Computed values

PBE+U gives Mo2WS9 (P-3m1) a DOS within ~0.4 eV of EF of 0.711 states/eV per atom.
GGA-PBEsol gives AlGaNAs (Cm) (Cm ordered phase, 56% dissimilar pairs) a DOS within ~0.4 eV of EF of 0.170 states/eV per atom and a relative energy vs. the Cm ordering with 67% heteroatomic pairs of -27.10 meV/atom.
LDA predicts that lautite (CuAsS) has a DOS within ~0.4 eV of EF of 0.105 states/eV per atom.
LAK predicts that Rb4Au7Sn2 (R-3m) has a DOS within ~0.4 eV of EF of 0.250 states/eV per atom.
r2SCAN+rVV10 predicts that CaAgO2 (Cmme) has a DOS within ~0.4 eV of EF of 0.207 states/eV per atom.
GGA-PBEsol gives ordered FeSn0.5Si0.5 (P-6m2) a DOS within ~0.4 eV of EF of 0.862 states/eV per atom, a spin polarization near the Fermi level of -49.35 % and a maximum site-projected spin moment of 1.399 μ_B.
GFN1-xTB (tight binding) gives TaW2MoS8 (Pmm2) a DOS within ~0.4 eV of EF of 0.282 states/eV per atom.
LDA gives CoNi4Si10 (Immm) (+3% uniaxial strain along [001]) a DOS within ~0.4 eV of EF of 0.243 states/eV per atom.
r²SCAN gives Ta4Co6RhCu (Cm) (at 1.5 GPa) a DOS within ~0.4 eV of EF of 1.068 states/eV per atom, a spin polarization near the Fermi level of -9.21 % and a maximum site-projected spin moment of 1.630 μ_B.
GGA-PBE gives MgVPCl (P4/mmm) (using the MgVPBr cell parameters) (remark: doubtful) a DOS within ~0.4 eV of EF of 0.715 states/eV per atom.
GGA-PBEsol predicts that Pd3Ni4 (R3m) (spins ferromagnetic) has a DOS within ~0.4 eV of EF of 1.504 states/eV per atom, a spin polarization near the Fermi level of -56.45 % and a maximum site-projected spin moment of 0.793 μ_B.
r²SCAN gives Ga3Te2S (P-3m1) (P-3m1 ordered phase, 17% dissimilar pairs) a DOS within ~0.4 eV of EF of 0.367 states/eV per atom and a relative energy vs. the P-3m1 ordering with 33% heteroatomic pairs of -10.16 meV/atom.